First-principles data

O interstitial near the amorphous HfO2/amorphous In2O3 interface, 6.8 Å into the amorphous In2O3 from interface 1, bonded to 1 In + 2 O at charge +2, bonded to 4 In at charge -2
functional: HSE06
remark: one site in one model; a metastable level; the glass itself may hold the carrier; the defect moves or rebonds away from this site; its depth differs with its charge; this method missed its lab check
+2/+1 trap level above the valence band edge of amorphous In2O3: 1.86 eV
separation between the amorphous In2O3 conduction-band edge and the +2/+1 trap level, E_C − E_t: 0.18 eV
+2/+1 trap level above the valence band edge of amorphous HfO2: 2.09 eV
separation between the amorphous HfO2 conduction-band edge and the +2/+1 trap level, E_C − E_t: 3.46 eV